Simulation summary

Compound; Symmetry; Theory; Density [g/cm³]; Energy above competing phases [meV/atom]; Cohesive energy [eV/atom]; States at Fermi level [per eV per atom]
Hf3TiC4 (hafnium titanium carbide); P4/mmm, No. 123; r2SCAN; 10.94; 43; 7.83; 0.12